Relaxed structures from a DFT study of the reaction SiH4* → SiH3* + H* on Si-terminated TaSi2(10-12) precovered with 3.9 N(CH3)2 per nm²

They can include metastable forms and reference structures, such as a clean host or a free molecule. Learned potentials proposed many of the starting structures, and made any amorphous part.

A slab (C12H36N6Si60Ta27), relaxed in rev-vdW-DF2 with the first 45 atoms held:
141
Lattice="14.3049 0 0 -4.6427 10.6756 0 0 0 25" pbc="T T F"
Si 10.787 1.638 6
Si 6.519 2.264 6.038
Si -0.298 5.197 6
Si 9.74 5.822 6.038
Si 2.923 8.755 6
Si -1.344 9.381 6.038
Si 13.721 0.529 6.488
Si 2.636 4.087 6.488
Si 5.857 7.646 6.488
Ta 8.317 0.564 6.88
Si 4.068 1.101 6.86
Ta 11.538 4.123 6.88
Si 7.289 4.66 6.86
Ta 0.454 7.681 6.88
Si 10.509 8.218 6.86
Ta 0.257 3.004 7.31
Ta 3.478 6.563 7.31
Ta 6.698 10.121 7.31
Ta 1.67 0.107 7.74
Ta 4.891 3.665 7.74
Ta 8.112 7.224 7.74
Si 9.069 3.049 7.759
Si -2.015 6.607 7.759
Si 1.205 10.166 7.759
Si 12.182 1.921 8.132
Si 1.098 5.48 8.132
Si 4.319 9.038 8.132
Si 6.761 2.045 8.581
Si 2.493 2.671 8.62
Si 9.981 5.604 8.581
Si 5.714 6.229 8.62
Si -1.103 9.162 8.581
Si 8.935 9.788 8.62
Si 9.695 0.936 9.069
Si -1.389 4.494 9.069
Si 1.831 8.053 9.069
Si 0.042 1.508 9.442
Si 3.263 5.067 9.442
Si 6.483 8.625 9.442
Ta 4.291 0.971 9.461
Ta 7.512 4.53 9.461
Ta 10.733 8.088 9.461
Ta 10.536 3.411 9.891
Ta -0.548 6.97 9.891
Ta 2.672 10.528 9.891
Ta 11.955 0.525 10.298
Si 5.037 3.441 10.288
Ta 0.862 4.078 10.28
Si 8.272 7.019 10.295
Ta 4.079 7.632 10.289
Si -2.814 10.548 10.307
Si 8.184 2.312 10.699
Si 11.4 5.877 10.715
Si 0.313 9.434 10.719
Si 4.911 10.182 11.125
Si 2.686 2.464 11.228
Si 12.771 3.073 11.162
Si 1.696 6.616 11.17
Si 9.157 9.606 11.246
Si 5.896 6.067 11.297
Si 5.655 1.361 11.714
Si 8.909 4.907 11.732
Si -2.182 8.463 11.767
Ta 0.3 1.413 12.011
Ta 3.52 4.96 12
Ta 6.758 8.553 11.967
Si 10.363 1.9 12.181
Si 2.53 9.031 12.188
Ta 6.502 3.805 12.336
Si -0.747 5.458 12.279
Ta 9.748 7.369 12.338
Ta 3.285 0.248 12.395
Ta 7.905 0.857 12.847
Ta 0.123 7.945 12.835
Si 12.215 0.385 12.92
Si 1.093 3.872 12.861
Ta 11.146 4.376 12.859
Si 4.321 7.418 12.93
Si 4.117 2.697 13.176
Si -3.725 9.786 13.225
Si 7.354 6.336 13.292
Si 5.089 9.848 13.506
Si 8.731 3.218 13.554
Si 0.902 10.326 13.554
Si -2.373 6.814 13.674
Si 13.063 2.803 13.775
Si 1.797 6.091 13.8
N 6.685 0.396 14.816
N 9.915 3.742 14.86
H 10.547 1.703 15.034
N 6.984 6.473 15.004
H 5.742 2.288 15.051
H -0.022 7.524 15.053
H 2.256 3.547 15.239
H 6.121 4.567 15.197
H 7.814 8.403 15.17
H 2.895 9.156 15.16
H 9.229 5.702 15.268
N -2.128 7.411 15.309
H -0.175 0.679 15.439
N -0.853 2.669 15.478
N 2.11 5.643 15.483
C 6.203 1.505 15.663
C 10.271 2.551 15.672
C 6.184 5.522 15.742
C 7.172 7.712 15.736
C -0.837 7.887 15.74
C 2.621 10.057 15.722
H -1.503 4.646 15.801
C 9.607 4.829 15.804
H 10.139 7.546 15.812
H -0.791 8.992 15.808
C 2.567 4.339 15.934
H 5.151 5.896 15.883
H 6.204 8.225 15.926
H 3.669 4.286 16.037
C -0.213 1.541 16.121
H 7.057 1.943 16.207
H 1.867 7.61 16.172
C -3.186 7.839 16.204
H 3.529 10.463 16.201
H 9.407 2.258 16.299
H 11.114 2.79 16.33
C -0.966 3.842 16.329
H 10.524 5.101 16.349
H -3.196 8.944 16.309
H 5.457 1.141 16.395
H 0.828 1.772 16.428
H 8.847 4.502 16.539
C 2.271 6.652 16.512
H 1.89 9.791 16.509
H 0.025 4.236 16.615
H 6.615 5.333 16.746
H -0.55 7.466 16.726
H 7.64 7.509 16.721
H 3.337 6.811 16.779
H 2.131 4.111 16.925
H 13.533 1.241 17.03
H -3.05 7.401 17.214
H -1.512 3.607 17.266
H 1.741 6.357 17.438
